r²SCAN gives a Si dangling bond (backed by two O and one Si) with added Cl near the interface of SiO2 on Si(001) (model 2) (0.9 Å into the amorphous SiO2 from interface 1) (remark: one site in one model; the defect moves or rebonds away from this site; the site was built around H, so may be tight; a lower structure may be missing; not checked against measurements) a passivation reaction energy (negative if exothermic) exchanging atoms with Cl2 molecules (Fermi level at mid-gap of Si) of -1.99 eV and a passivation reaction energy (negative if exothermic) from HCl, releasing 1/2 H2 (Fermi level at mid-gap of Si) of -1.03 eV.

r2SCAN on HSE06 geometries predicts that the F_O-La_Zr associate in ordered Hf₀.₅Zr₀.₅O₂ in Pc (polar orthorhombic phase, Hf and Zr in alternate (001) planes, charge -1, spin 1/2, on the O site with 1 Hf and 2 Zr at a mean 2.11 Å, about C1 symmetry, nucleus: Zr with 7 O at 2.07 to 2.22 Å, 3.3 Å from the atom with the most spin) (remark: hardly checked against measurements for such a metal; this charge is never the stable one; much of the isotropic part may be the PAW potential's error; the isotropic part is numerically unsure by about 3 MHz; the orbital term is left out, and may be large; the isotropic part lacks core polarization; in a test radical the isotropic part was over 25% off the all-electron value) has an isotropic ⁹¹Zr hyperfine coupling a of 21.3 MHz.

RPBE//rev-vdW-DF2 gives the reaction Ir(acac)3* → Ir(CH3C(O)CC(CH3)O)(acac)2* + H* on Ir(111) precovered with 3.1 C2H5 per nm² (1.61 nm² cell, acac: acetylacetonate) (remark: the barrier may be too high, as the path starts above the reactants' lowest state; any barrier to entering the layer is left out) an energy of the transition state relative to the gas-phase reactant of 4.44 eV.

transition-state theory on r2SCAN+rVV10 predicts that the reaction La-O-H* + ZrCl4 → La-O-ZrCl3* + HCl (next cycle's ligand exchange; following O-H* + LaCp3 → O-La(C5H5)2* + CpH and then O-La(C5H5)2* + H2O → O-La(C5H5)(OH)* + CpH and then O-La(C5H5)(OH)* + H2O → O-La(OH)2* + CpH; the grafted La is bonded to two O and two OH of the surface) on OH-terminated α-cristobalite SiO₂(101) with 4.9 OH nm⁻² as single silanols (calculated in a cell of 1.63 square nanometers) (remark: this method missed its lab check on barriers; a lower path may exist; the products lie above the transition state; the starting surface has a lower form) has a log10 of the rate constant of crossing the barrier in s⁻¹ (from the adsorbed state, 100 °C) of -1.2, a log10 of the rate constant of crossing the barrier in s⁻¹ (from the adsorbed state, 200 °C) of 2.0, a log10 of the rate constant of crossing the barrier in s⁻¹ (from the adsorbed state, 300 °C) of 4.0 and a log10 of the rate constant of crossing the barrier in s⁻¹ (from the adsorbed state, 400 °C) of 5.5.

r²SCAN gives ordered Bi-for-N substitution (1 per 8 N sites) in aluminium nitride in P6₃mc (wurtzite, charge-neutral Al₈N₇Bi supercell, space group P3m1, (101̄0)[1̄21̄0] shear, other stress components relaxed) a true shear stress (at 1.4% shear strain) of 1.21 GPa, a true shear stress (at 3.5% shear strain) of 3.00 GPa, a true shear stress (at 7% shear strain) of 5.74 GPa, a true shear stress (at 10.5% shear strain) of 7.89 GPa, a true shear stress (at 12.2% shear strain) of 8.57 GPa and a true shear stress (at 14% shear strain) of 8.86 GPa.

r2SCAN molecular dynamics gives one impact of a neutral 25 eV Kr atom on pristine W(110) (launched straight down at a 0 K slab, toward a spot 0.1 Å from the highest W atom, on a line 0.10 Å from a top W and 1.48 Å from another W 2.1 Å below the top, depths counted down from the highest host atom, negative values lying above it) (remark: one trajectory, not a mean) a distance from the projectile to its nearest atom (at 1.3 fs) of 4.40 Å, a distance from the projectile to its nearest atom (at 9.8 fs) of 3.75 Å, a distance from the projectile to its nearest atom (at 18.4 fs) of 3.10 Å, a distance from the projectile to its nearest atom (at 27 fs) of 2.45 Å, a distance from the projectile to its nearest atom (at 36.2 fs) of 1.83 Å and a distance from the projectile to its nearest atom (at 42.6 fs) of 1.66 Å.

r2SCAN ΔSCF on r2SCAN+rVV10 geometries gives an O atom (in ClMoO2; bonded to Mo) of the adsorbed product of the step MoO2Cl2 → MoO2Cl* + Cl* on bare Ag(111) surface (coverage 0.87 × 10¹⁴ cm⁻²) (remark: not checked against measurements; the product may have lower forms) a core-level O 1s binding-energy shift (relative to O bonded to Mo in gaseous MoO2Cl2, after adding the adsorbate-free surface's work function) of -3.99 eV, an initial-state part of the O 1s shift (relative to O bonded to Mo in gaseous MoO2Cl2, after adding the adsorbate-free surface's work function) of -0.92 eV and a final-state (screening) part of the O 1s shift (relative to O bonded to Mo in gaseous MoO2Cl2, after adding the adsorbate-free surface's work function) of -3.07 eV.

r²SCAN gives an O atom (bonded to 2 In and 2 Ga; 3.91 Å from the defect) at interstitial H (charge -1; as a hydroxyl; nearest metals Ga at 2.4 Å, Ga at 2.5 Å, Ga at 2.7 Å, Ga at 2.8 Å and In at 3.2 Å) in amorphous ternary oxide containing indium and gallium in a mole ratio of 1 to 2 (remark: not checked against measurements; a learned potential made the glass; it may ionize in a larger cell; metals trap two of the electrons, and in HSE06 such forms are almost never as stable as charge +1; without the cell's charged background, about 0.2 eV higher per unit of positive charge; with the core hole its sign may differ) an initial-state O 1s binding-energy shift (relative to its element's mean in the defect-free film) of 0.37 eV and an initial-state O 1s binding-energy shift (relative to the same atom without the defect) of 0.01 eV.

HSE gives Ca on Al's site next to Si on Al's site in α-Al2O3 in R-3c (charge +2, spin 1, about C1 symmetry, nucleus: O with 3 Al at 1.86 to 1.93 Å and 1 Ca at 2.14 Å, 2.15 Å from the atom with the most spin) a principal ¹⁷O hyperfine value (smallest in size) of -0.25 MHz, a principal ¹⁷O hyperfine value (middle in size) of -0.47 MHz, a principal ¹⁷O hyperfine value (largest in size) of -95.8 MHz and a core-polarization part of the isotropic ¹⁷O hyperfine coupling of 26.5 MHz.

DD-PBE0 on HSE06 geometries predicts that S on O's site next to Ti on Hf's site in monoclinic HfO2 in P21/c (charge -2, spin 1, on the O site with 3 Hf at a mean 2.08 Å, about C1 symmetry, nucleus: Ti with 6 O at 2.16 to 2.31 Å and 1 S at 2.33 Å, part of the defect and with the most spin) (remark: transition-metal guests' couplings missed their lab check; the orbital term is left out, and may be large) has an axial ⁴⁷Ti hyperfine coupling b (A∥ = a + 2b) of -2.93 MHz.

DD-PBE0 on HSE06 geometries gives the Cl_O-Ta_Zr associate in monoclinic zirconium(IV) oxide in P2₁/c (charge -1, spin 1/2, on the O site with 3 Zr at a mean 2.09 Å, about C1 symmetry, nucleus: Cl with 1 Ta at 2.39 Å, 2 Zr at 2.45 to 2.60 Å and 3 O at 2.62 to 2.73 Å, part of the defect, 2.39 Å from the atom with the most spin) (remark: this charge is never the stable one; the sign means little, as η is near 1) a quadrupole coupling eQVzz/h of ³⁵Cl of 12.2 MHz.

r2SCAN on HSE06 geometries gives the Ca_Y-Zr_Y associate in cubic yttrium sesquioxide in Ia3̄ (charge +1, spin 1/2, on the Y site with 6 O at a mean 2.28 Å and the Y site with 6 O at a mean 2.28 Å, about C1 symmetry, nucleus: Zr with 6 O at 2.07 to 2.22 Å, part of the defect, 5.59 Å from the atom with the most spin) a quadrupole coupling eQVzz/h of ⁹¹Zr of 26.1 MHz and a net spin on the atom (in its Voronoi cell) of 0.000 electrons.

HISS gives a P vacancy near the interface of pseudomorphic In0.5Ga0.5As on InP(001) (5.2 Å into the InP from interface 1, at a site bonded to 4 In) (remark: one site in one model; shallow levels aren't counted) a stable charge with the Fermi level at the VBM of In0.5Ga0.5As of 1 e and a stable charge with the Fermi level at the CBM of In0.5Ga0.5As of -1 e.

LAK on r2SCAN geometries gives an In atom (with a share of the trapped electrons; neighbours O at 2.13, 2.15, 2.31 and 2.49 Å; nearest metal Zn at 2.71 Å; 1.71 Å from the defect) at an O vacancy with one H 3.9 Å away (charge -1; as H on metal; the missing O was bonded to 1 In and 3 Zn; the metals nearest to the vacant site are In at 1.7 Å, Zn at 1.8 Å, In at 2.4 Å, In at 2.5 Å and Zn at 3.2 Å) in amorphous ternary oxide containing indium and zinc in a mole ratio of 1 to 2 (remark: such values missed their lab check, which had only other elements; a learned potential made the glass; it may ionize in a larger cell; metals trap two of the electrons, and in HSE06 such forms are almost never as stable as charge +1; includes a lasting rearrangement of the glass; the sign means little, as η is near 1) a quadrupole coupling C_Q of ¹¹⁵In of -259 MHz and a field-gradient asymmetry η of 0.87.

optB86b-vdW on r2SCAN geometries predicts that Sb dissolved in molybdenum hemicarbide in Pbcn (rich limits from the elemental reference phases or the onset of spontaneous vacancy formation, neglecting secondary compound phases) (remark: not checked against measurements) has an equilibrium activation energy of diffusion as an interstitial, from its most stable site (Mo-rich) of 4.12 eV and an equilibrium activation energy of diffusion as an interstitial, from its most stable site (C-rich) of 4.40 eV.

HSE06 ΔSCF on r2SCAN geometries predicts that an In atom (neighbours O at 2.08, 2.08, 2.09 and 2.41 Å; H at 1.71 Å; nearest metal Zn at 2.84 Å; 1.71 Å from the defect) at an O vacancy with one H 3.3 Å away (charge -1; as H on metal; the missing O was bonded to 2 In and 2 Zn; the metals nearest to the vacant site are In at 1.6 Å, Zn at 1.8 Å, Zn at 2.0 Å, Zn at 2.3 Å and Zn at 3.6 Å) in amorphous In-Ga-Zn oxide (In:Ga:Zn = 5:1:6) (remark: not checked against measurements; a learned potential made the glass; it may ionize in a larger cell; metals trap two of the electrons, and in HSE06 such forms are almost never as stable as charge +1; without the cell's charged background, about 0.2 eV higher per unit of positive charge) has a core-level In 3d binding-energy shift (relative to its element's mean in the defect-free film) of -0.51 eV.

r2SCAN+rVV10 gives the etch step (*Ge)GeBr3 + HCl(g) → *GeH + GeBr3Cl(g) (HCl breaking the last Ge-Ge back bond; once the site has reacted with 2 Br2) on (2×1)-reconstructed Ge(100) surface with each dimer atom capped by a single Br (computational cell spanning 1.28 nm² in the surface plane) (remark: not checked against measurements; includes the strain of a crowded layer; may include the relief of strain in an etched pit; other bonds change too) a reaction energy (from the separated reactants to the separated products) of -2.17 eV, a reaction energy (from the separated reactants to the adsorbed products, before desorption) of -2.46 eV and a desorption energy of the gaseous product of 0.30 eV.

G0W0@ωB97X-D3(BJ)//ωB97X-D3(BJ) gives gaseous AlCl2(NEt2) (name: dichloro(diethylamido)aluminium) (remark: not checked against measurements) a binding energy of occupied level 20 (counted from the highest, with levels of like energy grouped) of 24.5 eV, a binding energy of occupied level 21 (counted from the highest, with levels of like energy grouped) of 25.0 eV and a binding energy of occupied level 22 (counted from the highest, with levels of like energy grouped) of 27.8 eV.

r2SCAN ΔSCF on r2SCAN+rVV10 geometries predicts that an O atom (in CHO2; bonded to C, and to La of the surface; accepting 3 H bonds from O) of reacted HCOOH (split into CHO2 (on La) and H (on O)) on (0001) face of hexagonal-phase La₂O₃ after hydroxylation, with OH at an areal density of 10.0 nm⁻² (coverage 0.83 × 10¹⁴ cm⁻²) (remark: its lab check passed, but had no case like this; one of several forms of this termination; the surface is metastable, as it has a lower form; other products may be lower; a little less sure, as it converged slowly) has a core-level O 1s binding energy (from the vacuum level of the adsorbate-free surface, calibrated to one measured line) of 535.17 eV.

HSE06 at r2SCAN's lattice gives C on Si's site next to interstitial H in 3C-SiC in F-43m (3C polytype, charge 0, C3v symmetry, local vibrational mode: the highest of 5, mainly a stretch of C-H) (remark: rough, as the stretch pulls hard on its neighbours) a harmonic wavenumber of 2942 cm-1.

PBEsol ΔSCF on r2SCAN+rVV10 geometries gives a C atom (in C12H33N4Zr; bonded to 3 H and C; one of 4 alike) of reacted Zr(NEtMe)4 (turned into C12H33N4Zr (with H from the slab, on Ga and O)) on amorphous InGaZnO4 with 6.9 OH per nm² (coverage 0.43 per nm²) (remark: not checked against measurements; one small patch, and a learned potential made the glass; the surface is metastable, as it has a lower form; other products may be lower) a core-level C 1s binding-energy shift (relative to C bonded to 3 H and C in gaseous Zr(NEtMe)4) of -0.52 eV.

RPBE//rev-vdW-DF2 gives the reaction CH3CH2I* → CH3CHI* + H* on Rh(111) precovered with 3.0 PF3 per nm² (1.01 nm² cell) (remark: the barrier may be too high, as the path starts above the reactants' lowest state; only an estimate, as no saddle converged; a reactant or product has no intact minimum; further bonds break past the saddle) an activation barrier from the adsorbed reactant of 1.36 eV.

harmonic transition-state theory on rev-vdW-DF2 predicts that the reaction CH3CH(CH3)NC(CH3)NC(CH3)CH3* → CH3CH(CH2)NC(CH3)NC(CH3)CH3* + H* on Al-terminated NiAl(100) (remark: this method missed its lab check on barriers) has a log10 of the forward rate constant in s⁻¹ (200 °C) of 1.7, a log10 of the forward rate constant in s⁻¹ (300 °C) of 3.4, a log10 of the forward rate constant in s⁻¹ (400 °C) of 4.6, a log10 of the backward rate constant in s⁻¹ (300 °C, per site at unit coverages) of -1.8 and a log10 of the reaction probability per collision from the gas (300 °C) of 0.0.

r2SCAN+rVV10 predicts that a free-standing (100) film of 6 cation layers cut from rutile (P42/mnm) SnO2 (2×1 cell, with 1 × (O added as a peroxide) on each face per 30 Å² cell) (remark: not checked against measurements) has a surface stress along the cell's 6.40 Å edge (positive if tensile) of 2.18 N/m, a surface stress perpendicular to the cell's 6.40 Å edge (positive if tensile) of 0.02 N/m and a magnitude of the shear surface stress along the cell's 6.40 Å edge of 0.10 N/m.

r²SCAN predicts that a Zn atom (bonded to 4 O; 2.44 Å from the defect) at interstitial H (charge +1; as a hydroxyl; nearest metals Ga at 2.4 Å, Zn at 2.4 Å, Ga at 2.7 Å, Ga at 2.7 Å and Zn at 2.9 Å) in amorphous ternary oxide containing gallium and zinc in a mole ratio of 1 to 1 (remark: such values missed their lab check; a learned potential made the glass; includes a lasting rearrangement of the glass; the sign means little, as η is near 1) has a quadrupole coupling C_Q of ⁶⁷Zn of -20.4 MHz and a field-gradient asymmetry η of 0.99.

r2SCAN ΔSCF on r2SCAN+rVV10 geometries gives an O atom (in CHO2; bonded to C, and to Ga of the surface; one of 2 alike) of the adsorbed product of the step OH* + HCOOH → O2CH* + H2O on β-phase Ga₂O₃ (010) facet with a hydroxyl layer of 5.8 terminally bound and 5.8 bridge-bonded OH per nm² (coverage 0.73 × 10¹⁴ cm⁻²) (remark: its lab check passed, but had no case like this; the product may have lower forms) a core-level O 1s binding energy (from the vacuum level of the adsorbate-free surface, calibrated to one measured line) of 537.31 eV, a core-level O 1s binding-energy shift (relative to the substrate's own line) of 1.57 eV, an initial-state part of the O 1s shift (relative to the substrate's own line) of 0.57 eV and a final-state (screening) part of the O 1s shift (relative to the substrate's own line) of 1.00 eV.

HISS predicts that the Si vacancy (V_Si) near the SiO₂/4H-SiC(112̄0) interface (0.7 Å into the 4H-SiC from interface 1, at a site bonded to 3 C + 1 O, Fermi level at the VBM of 4H-SiC, against Si) (remark: one site in one model; the defect moves or rebonds away from this site; includes a wider rearrangement of the stack; not checked against measurements) has a formation energy (charge +2) of 0.93 eV, a formation energy (charge +1) of 2.54 eV and a formation energy (charge 0) of 6.11 eV.

r2SCAN+rVV10 predicts that the reaction PH2C(CH3)3(g) → PHC(CH3)3* + H* (dissociative adsorption) at the two atoms of one dimer (bare As and bare As) on clean AlAs(001)-c(4×4)β (the dimer is the middle one of its block, 1.28 nm² cell) has a P-As distance at the transition state (a bond that the reaction forms) of 2.53 Å, a H-As distance at the transition state (a bond that the reaction forms) of 1.65 Å, a P-H distance at the transition state (a bond that the reaction breaks) of 1.93 Å and a lower bound on the transition state's imaginary frequency of 520 cm-1.

r2SCAN with a full core hole gives an O atom (neighbours In at 2.12 Å (which has 5 O), In at 2.19 Å (4 O), In at 2.33 Å (5 O), Zn at 2.37 Å (4 O); 2.43 Å from the defect) at an O vacancy (charge +2; the missing O was bonded to 3 In; nearest metals In at 2.3 Å, In at 2.5 Å, In at 2.8 Å, In at 3.2 Å and In at 3.2 Å) in amorphous ternary oxide containing indium and zinc in a mole ratio of 5 to 1 (broadening width 1 eV, energies corrected to reproduce the experimental peak in ZnO) (remark: such values missed their lab check; a learned potential made the glass) an onset of the O K-edge absorption (where the cross-section reaches 0.25 Mb) of 531.27 eV, a centroid of the O K-edge absorption (over 528 to 548 eV) of 537.76 eV, a peak energy of the O K-edge absorption (1st of 2 peaks) of 532.5 eV and a peak energy of the O K-edge absorption (2nd of 2 peaks) of 543.9 eV.

rev-vdW-DF2 gives Mo((CH3)3CN)2Cl2 adsorbed on Mo(110) precovered with 9.1 O per nm² (1.75 nm² cell) (remark: an adsorbed state may be short-lived; it may split as it lands) a net Bader charge on the adsorbate of -1.36 e, a work function change on adsorption of -0.80 eV and a highest harmonic wavenumber of the adsorbate of 3071 cm-1.

G0W0@ωB97X-D3(BJ)//ωB97X-D3(BJ) gives gaseous Os(OH)3 (name: trihydroxoosmium) (remark: not checked against measurements) a binding energy of occupied level 1 (counted from the highest, with levels of like energy grouped) of 7.9 eV, a binding energy of occupied level 2 (counted from the highest, with levels of like energy grouped) of 8.0 eV, a binding energy of occupied level 3 (counted from the highest, with levels of like energy grouped) of 8.4 eV, a binding energy of occupied level 4 (counted from the highest, with levels of like energy grouped) of 8.5 eV, a binding energy of occupied level 5 (counted from the highest, with levels of like energy grouped) of 9.0 eV and a binding energy of occupied level 6 (counted from the highest, with levels of like energy grouped) of 12.0 eV.

GGA-PBEsol gives polar o-HfO₂ with 6.25% of the cations replaced by Sr and 3.12% of the O sites left vacant as compensation ((111) thin film, in-plane biaxial strain 0%, one Hf₃₀Sr₂O₆₂ quasirandom supercell, homogeneous ferroelectric switching with the path passing through the tetragonal polymorph) (remark: not checked against measurements; the tetragonal structure is distorted) a switching barrier of 67.3 meV per formula unit, an energy of the reversed state relative to the start, with the dopants left in place of 64.3 meV per formula unit and a spontaneous polarization (half the charge switched along c) of 42.2 μC/cm².